ωB97M-V//ωB97X-D3(BJ) gives NCO⁻ formation from Mg(NCO)2 by gas-phase DEA with loss of neutral Mg(NCO) (remark: not checked against measurements) a thermochemical threshold energy at 0 K of 1.30 eV.

r2SCAN+rVV10 predicts that the etch step CF3I(g) → CF2 (on 1 N) + F (on 1 Si) + I (on 1 Si) (CF3I breaking its C-I bond) on bare β-Si3N4(0001) (1.50 nm² cell) (remark: the surface is metastable, as it has a lower form; charges from the smooth valence density) has a Bader charge of the reacting Si atom at the transition state of 2.90 e, a Bader charge of the reacting N atom at the transition state of -2.02 e, a Bader charge of the reacting C atom at the transition state of 2.10 e and a Bader charge of the reacting I atom at the transition state of -0.29 e.

rev-vdW-DF2 predicts that the reaction Ru(CH3)Cp(CO)2* → Ru(CH2)Cp(CO)2* + H* on Ru(0001) (remark: this method missed its lab check; it probably has a faster way to split) has an activation barrier from the adsorbed reactant of 0.31 eV and an energy of the transition state relative to the gas-phase reactant of -2.52 eV.

B2GP-PLYP-D3(BJ)//ωB97X-D3(BJ) predicts that the gas-phase dissociative ionization e⁻ + BCl2(OSiMe3) → BCl2⁺ + OSiMe3 + 2 e⁻ (remark: not checked against measurements) has a thermochemical threshold energy at 0 K of 13.83 eV.

r2SCAN gives Be17Nb2 in R-3m a lattice constant a (hexagonal axes) of 7.370 Å and a lattice constant c (hexagonal axes) of 10.724 Å.

B3LYP-D4/C-PCM predicts that the first transition state in the aqueous cleavage of the Si-Si bond of SiH2(OH)-SiH2SiH3 (a cluster model of silicon) by HF2⁻ (3 further explicit waters, etchant at 1 mol/L, associative path; at this point: Si-F forms) has a Si-Si distance (bond to the leaving group) of 2.343 Å, a magnitude of the imaginary frequency of 116 cm-1, a Si-F distance (forming bond) of 2.250 Å and an angle between the forming bond and the bond to the leaving group of 78 degrees.

a mean-field microkinetic model on RPBE//rev-vdW-DF2 (worse than guessing on published processes) gives AB-type thermal ALD of Mo on Mo(110) (A = MoHCp(CO)3, B = (CH3)2NNH2) (doses: 10 Pa for 2 s then 100 Pa for 10 s, with 5 s purges) (remark: this model missed its lab check; the model has no sink for the precursor's carbon, so any that stays limits growth; no growth of Mo, with solid C favoured; that may be false, as this functional puts deposition too far uphill; not yet steady) a net Mo growth per cycle (100 °C) of 0.0075 atoms/nm².

r2SCAN+rVV10 gives the removal of one surface atom as H2O(g) on HCl-treated Al2O3(0001) (alpha phase, bare before treatment, 10.2 molecules adsorbed per nm²) (1.37 nm² surface cell) (remark: not checked against measurements; a rebuilt layer, which a real surface needn't reach; an upper bound) a removal energy (at the easiest site found, with any ligands taken from the surface) of 1.98 eV.

PBEsol on HSE06 geometries predicts that an oxygen–titanium divacancy (V_O–V_Ti) in rutile titanium(IV) oxide in P4_2/mnm (charge -1, spin 1/2, about C1 symmetry, nucleus: O with 3 Ti at 1.93 to 2.00 Å, 2.65 Å from the atom with the most spin) (remark: this charge is never the stable one) has an isotropic ¹⁷O hyperfine coupling a of -4.13 MHz, an axial ¹⁷O hyperfine coupling b (A∥ = a + 2b) of -5.76 MHz, a quadrupole coupling eQVzz/h of ¹⁷O of 1.24 MHz and a net spin on the atom (in its Voronoi cell) of 0.035 electrons.

r2SCAN-D4//PBE0-D3(BJ) gives the gas-phase reaction Al(OiPr)3 → Al(OiPr)2 + OiPr (remark: not checked against measurements) a bond dissociation enthalpy at 298 K of 458.1 kJ/mol.

r2SCAN+rVV10 gives single Sr atom on free-standing graphene with a C monovacancy (at the saddle point for penetration through the sheet) a distance from the sheet's mid-plane of 0.12 Å, a Bader charge of Sr of 1.46 e, a Hirshfeld moment of Sr of 0.06 μB, a net spin moment of 0 μB, a shortest Sr-C distance of 2.31 Å and a deformation energy of the sheet of 8.46 eV.

ωB97M-V//r2SCAN+rVV10 predicts that the reaction Cd(CH3)2* → Cd vacancy + Cd(CH3)2(g) at a top Cd atom (originally bonded to 7 F) on CdF2(111) slab (1.50 nm² surface cell) (remark: not checked against measurements; a state may be metastable) has a desorption energy of the etch product of 1.00 eV.

r2SCAN predicts that gallium mononitride in P6_3mc (B4 structure, biaxial tension with εxx = εyy and σzz = 0, z ⊥ (11-20)) (remark: past the first instability in r2SCAN) has a strain normal to the plane (at 14% biaxial strain) of -4.0 %, a strain normal to the plane (at 16% biaxial strain) of -3.9 % and a strain normal to the plane (at 18% biaxial strain) of -3.8 %.

PBE0-D3(BJ)//ωB97X-D3(BJ) predicts that the gas-phase dissociative ionization e⁻ + MoCp(allyl) → MoCp + allyl⁺ + 2 e⁻ (remark: not checked against measurements; a ground state's spin is unsure) has a thermochemical threshold energy at 0 K of 11.80 eV.

RPBE//rev-vdW-DF2 gives Rh(Me-amd)(CO) adsorbed on Si-terminated MnP-type RhSi(011) (axes b < a < c) (Me-amd: N,N'-dimethylacetamidinate) (remark: the same calculation in rev-vdW-DF2 missed its lab check) a formation energy (against Rh(s), CH4(g), NH3(g), H2O(g) and H2(g)) of 6.18 eV.

HSE06 on r2SCAN geometries gives an In atom (bonded to 6 O; 3.90 Å from the defect) at an O vacancy (charge +2; the missing O was bonded to 2 Ga and 3 Zn; nearest metals Zn at 2.1 Å, Ga at 2.2 Å, Zn at 2.4 Å, Zn at 2.4 Å and Ga at 2.8 Å) in a-InGaZnO4 at a low density of 5.53 g/cm³ (remark: such values missed their lab check, which had only other elements; a learned potential made the glass; includes a lasting rearrangement of the glass) a quadrupole coupling C_Q of ¹¹⁵In of -170 MHz.